Calculated properties

r²SCAN+rVV10 run on free-standing (001) slab of polar orthorhombic (Pca21) ZrO₂ with 6 cation layers, [001] polar axis, NH groups replacing oxygen one for one, 2 per 27 Å² on each face, face polarity from the unrelaxed cut (remark: not checked against measurements) finished: total energy of the corresponding bulk phase relative to the bulk m-phase (P21/c) = 34.8 meV per cation
LDA on r²SCAN+rVV10 geometries run on freestanding (112)-oriented tetragonal Hf₀.₅Zr₀.₅O₂ (P42/nmc) thin film with a thickness of 8 cation layers, orientation given in the axes of a 3.6 × 3.6 × 5.2 Å cell, Hf planes alternating with Zr planes, 2 H₂O per surface, in-plane cell area 37 Å² (remark: not checked against measurements) finished: total energy of the corresponding bulk phase relative to the bulk m-phase (P21/c) = 84.7 meV per cation